DFT results

optB88-vdW predicts that a sheet of Hf4SSe6Te in Cm (1-layer) has a calculated minimum direct energy gap of 0.417 eV.

PBEsol gives the (10-10) surface of AuCu2Sn3 in P-3m1 (3.6 Å film) a density of states within about 0.2 eV of the Fermi energy of 0.550 states/eV per atom.

r²SCAN gives the (0 1 0) face of La3GaSi in P21/m (7.3 Å slab) (remark: doubtful: it includes the strain energy of another functional's geometry) an E_surf of 1.0 J/m².

PBEsol gives BaN3Br in P21/m a ΔHf of -1.0 eV/atom.

r²SCAN predicts that a rhodium atom occupying a tantalum lattice site (RhTa) in ferroelectric LiTaO3 (1 of 8 replaced) has a lattice parameter a of 5.122 Å, a unit cell dimension c of 13.76 Å, an average of the 6 shortest interatomic distances from the doping site of 1.966 Å and a per-atom volume change ΔV/V0 of -1.034 %.

r²SCAN-L gives Ta3Ti2V2C7 in R-3m a density of states within about 0.4 eV of the Fermi energy of 0.366 states/eV per atom.

LDA predicts that NbPd2 in Fmmm has a density of states within about 0.4 eV of the Fermi energy of 0.704 states/eV per atom.

PBEsol gives the (100) surface of Ti6Ni2N in C2/m (10.1 Å film) a calculated band gap Eg of 0.0 eV.

LDA gives Ir substituting for Os in CsRb2OsO4 in I-4m2 (1 in 4) (remark: doubtful: it includes the strain energy of another functional's geometry) a substitution energy E_sub of 1.4 eV.

r²SCAN gives Ta2Mo4RuIr in Pmmm a density ρ of 13.62 g/cm³, a ⟨dNN⟩ of 2.576 Å, a lattice parameter a of 4.995 Å, a unit-cell parameter b of 4.996 Å, a unit cell dimension c of 5.076 Å and a Ta–neighbour distance averaged over the 14 closest atoms of 2.915 Å.

LDA predicts that the (0 1 0) face of arsenopyrite-type FeAsSe (14.5 Å slab) has a work function φ of 4.7 eV.

r²SCAN+D3(BJ) predicts that a zirconium atom occupying a tantalum lattice site (ZrTa) in Li2TaBiO6 in R3 (1 of 7 replaced) has a net spin magnetisation per cell of 1 μB and a maximum local spin moment of 0.063 μB.

PBEsol gives AgCuSn in F-43m a calculated band gap Eg of 0.0 eV.

HISS predicts that a neutral In vacancy (site 2 of 4) in In4Ga3P6As in Cm (42-atom cell) (remark: doubtful) has a net spin magnetisation per cell of 0.500 μB and a maximum local spin moment of 0.444 μB.

r²SCAN+D3(BJ) predicts that an arsenic atom occupying a silicon lattice site (AsSi) (4-fold site) in Ba2MgAu4Si3 in P-4m2 (1 of 12 replaced) has a substitution energy E_sub of -0.6 eV.

LDA predicts that a sheet of Pb4S2TeSe (remark: doubtful: it includes the strain energy of another functional's geometry) has a ΔHf of -0.3 eV/atom.